Computed values

FeNi in Pm3̄m, No. 221 / PBEsol / density of states within about 0.2 eV of the Fermi level 1.589 states/eV per atom / mean Fermi velocity 2.628 10⁵ m/s / spin polarisation near the Fermi level -78.73 % / largest spin moment on one atom 2.753 μB; vs experimental value: Fe0.5Ni0.5 (alloy, Fm-3m): ordered moment = 2.54 μB (single crystal, for Fe, 300 K, disordered, neutron scattering)
ordered In₀.₅Ga₀.₅P₀.₅As₀.₅ in Cm, No. 8, (001) biaxial strain, ε = -2.25% / PBEsol (remark: doubtful: the gap is so narrow that the bands may be crossed or inverted) / theoretical smallest direct gap 0.143 eV
Ta₃AlC₂ in P6₃/mmc, No. 194, (101̄0) biaxial strain, ε = +1.5% / LAK / density of states within about 0.4 eV of the Fermi level 0.165 states/eV per atom
CoRh₄Al₅ in P4/m, No. 83 / PW91 / density of states within about 0.2 eV of the Fermi level 0.304 states/eV per atom
LaYTi₂O₆ in P4/mmm, No. 123, at 1.5 GPa / r2SCAN / density of states within about 0.2 eV of the Fermi level 0.406 states/eV per atom
YSc₄N₅ in R3̄m, No. 166 / r2SCAN / formation energy -2.11 eV/atom
corundum-type gallia, -1% uniaxial strain parallel to [0001] / AM05 / theoretical smallest direct gap 3.094 eV; vs experimental value: unstrained Ga2O3 (α (corundum), R-3c): smallest direct gap = 5.3 eV
vanadium ditelluride (VTe₂), two-dimensional (2D) nanosheet / r2SCAN (remark: doubtful) / work function 4.62 eV
carbon dioxide (CO₂) in P4₂/mnm, No. 136 / GLLB-SC / theoretical band gap 2.60 eV
TaNbO₅ in P2₁/m, No. 11, +3.38% shear, axes [100] and [010] / r2SCAN / theoretical band gap 2.52 eV
ordered Ba₀.₅Sr₀.₅TiO₃ in Pm, No. 6, (100) biaxial strain, ε = +0.8% / PBE / hole mass (harmonic mean over directions) 1.203 m_e
6H-ZnSe in P63mc, started as P63mc / AM05 (remark: doubtful: it includes the strain energy of another functional's geometry) / energy relative to the wurtzite structure -1.91 meV/atom
Ba2ZrPbO6 in P4/mmm / PBE / density 7.047 g/cm³ / mean distance to the nearest neighbour 2.301 Å / lattice constant a 4.294 Å / lattice constant c 8.550 Å / mean distance from the Pb site to its 5 nearest neighbours 2.157 Å
InGaAlP₃ in P3m1, No. 156 / GW (G₀W₀@PBE) / theoretical band gap 1.63 eV
Si₂CGe in P3m1, No. 156, at 4 GPa / LDA / density of states within about 0.2 eV of the Fermi level 0.274 states/eV per atom
ordered RbCl₀.₅Br₀.₅ in P4/mmm, No. 123, (001) biaxial strain, ε = +1.5% / PBE / static dielectric constant 11.0
ordered Ge₀.₅Si₀.₅SSe in P1, No. 1, ordered P1 structure with 58% unlike-atom pairs / rVV10 / mean electron effective mass 0.78 m_e
ordered PbSe₀.₇₅Te₀.₂₅ in P4mm, No. 99 / r2SCAN (remark: doubtful: it includes the strain energy of another functional's geometry) / formation energy -0.61 eV/atom
WTeO₆ in R3̄, No. 148 / HSE06@PBE / theoretical smallest direct gap 3.412 eV
Hf₂N₂O in P2, No. 3 / MS2 (remark: doubtful: it includes the strain energy of another functional's geometry) / energy relative to the P2/c order 2.483 meV/atom
cubic perovskite barium titanium oxide / HSE03 / theoretical band gap 2.97 eV; vs experimental value: band gap = 3.41 eV (thermal gap from high-temperature equilibrium conductivity (above 600 C), conductivity minimum vs PO2)
TiAlN₂ in P3m1, No. 156 / MACE-MPA-0 (machine-learned potential) / elastic constant C44 69.97 GPa / Poisson's ratio (Hill average) 0.325 / longitudinal speed of sound in a polycrystal 8.456 km/s / transverse speed of sound in a polycrystal 4.304 km/s / elastic Debye temperature 640.4 K
LaAl3O6 in R3 / PBE (remark: doubtful) / hole mass (harmonic mean over directions) 1.896 m_e
PbFCl-type SrFCl, (001) in-plane biaxial strain of +2.4%, no out-of-plane cell relaxation / PBEsol / energy relative to the unstrained cell 7.020 meV/atom / mean in-plane stress, positive in tension 2.573 GPa
arsenic pentafluoride (AsF₅) in P6₃/mmc, No. 194 / r²SCAN+D3(BJ) / mean electron effective mass 0.82 m_e
WGeSi in I4mm, No. 107, (001) biaxial strain, ε = +3% / PBEsol / density of states within about 0.2 eV of the Fermi level 0.138 states/eV per atom / energy relative to the unstrained cell 35.45 meV/atom / mean in-plane stress, positive in tension 12.71 GPa
Ti3TaCo12 in R-3m / EAM (force field) (remark: without LO-TO splitting) / highest zone-center phonon frequency 342 cm-1
Ta₂W₂MoS₁₀, two-dimensional (2D) nanosheet / PET-MAD-S 1.6 (machine-learned potential) / formation energy -1.06 eV/atom
Pd₅ZnSe in P4/mmm, No. 123 / r²SCAN+rVV10 / theoretical band gap 0.00 eV
MgCd₂PAs in P3m1, No. 156, +3.6% uniaxial strain parallel to [112̄0] / PBE / energy relative to the unstrained cell 3.047 meV/atom / uniaxial stress, positive in tension 1.244 GPa
NaBiF2I2 in P4mm / PBE0 / theoretical smallest direct gap 2.993 eV
CrB-type ThRh / PBEsol / bulk modulus 128 GPa